Computed values

Formula & Space group & Case & Theory & Typical spacing from one magnesium atom to the closest other magnesium atom [Å] & Typical separation of Mg from its nearest Cu neighbour [Å] & Typical separation of Mg from its nearest Al neighbour [Å] & Typical spacing from one copper atom to the closest other copper atom [Å] & Typical separation of Cu from its nearest Al neighbour [Å] & Typical spacing from one aluminum atom to the closest other aluminum atom [Å] \\
\hline
CuAl2 & I4/mcm & randomly placed Mg atoms on Al sites, 11.9 per 100 lattice sites, or 18% of the Al sites & PBEsol & 3.07 & 2.63 & 2.87 & 2.40 & 2.52 & 2.73 \\